Computed values

WMo₄Ge₁₀ (No. 69), As_Ge (next to 5 Ge, 2 Mo and 3 W), 1 out of 30 by rev-vdW-DF2 => mean density of states in a window of roughly ±0.4 eV centred on EF 0.263 states/eV per atom
HfAgGe₂ (No. 129), Sn_Ge (next to 4 Ge and 4 Hf), 1 out of 16 by r2SCAN+SOC => mean density of states in a window of roughly ±0.4 eV centred on EF 0.373 states/eV per atom
ZrNbN₂ (No. 186) by DFT-r2SCAN => mean density of states in a window of roughly ±0.4 eV centred on EF 0.388 states/eV per atom
V₃FePt₁₂ (No. 123) by DFT-r2SCAN => mean density of states in a window of roughly ±0.4 eV centred on EF 0.858 states/eV per atom, spin polarization P close to the Fermi level 34.28 %, Hill-averaged shear modulus GH 109.0 GPa, modulus of elasticity (Hill average) 285.5 GPa, elastic tensor component C11 357.1 GPa, elastic tensor component C12 193.1 GPa
Ni₂PbPtO₆ (No. 146), Liᵢ×, 40 atoms per supercell by DFT-PBEsol => mean density of states in a window of roughly ±0.4 eV centred on EF 0.416 states/eV per atom, spin polarization P close to the Fermi level -19.16 %, net spin magnetisation per cell 0.363 Bohr magnetons, largest atomic spin magnetic moment 1.258 Bohr magnetons
rock-salt scandium monoselenide (No. 225) by rev-vdW-DF2 => mean density of states in a window of roughly ±0.4 eV centred on EF 0.653 states/eV per atom
Pt₇NiSi₈ (No. 6), Ga_Pt (site 7 of 7), 1 out of 14 by DFT-PBEsol => mean density of states in a window of roughly ±0.4 eV centred on EF 0.315 states/eV per atom
WHf₂S₆ (No. 162) by DFT-r2SCAN => mean density of states in a window of roughly ±0.4 eV centred on EF 0.545 states/eV per atom
Zr6RhSb2 (P31m), neutral Zr vacancy (13-fold site), 27-atom cell by DFT-HSE06 => mean density of states in a window of roughly ±0.4 eV centred on EF 0.690 states/eV per atom
Mo₂C (dimolybdenum carbide) (No. 58), V_C×, 24 atoms per supercell by DFT-HSE06 (remark: doubtful: the average over energy may be far from the value at the Fermi level itself, and can even change the other way) => mean density of states in a window of roughly ±0.4 eV centred on EF 0.454 states/eV per atom
Pt₃TeS₂Se₃ (No. 8), V_S× (site 2 of 2), 27 atoms per supercell by HISS => mean density of states in a window of roughly ±0.4 eV centred on EF 0.188 states/eV per atom
Sc₅SiTe₄ (No. 87), Ge_Si, 1 out of 4 by DFT-HSE06 => mean density of states in a window of roughly ±0.4 eV centred on EF 0.422 states/eV per atom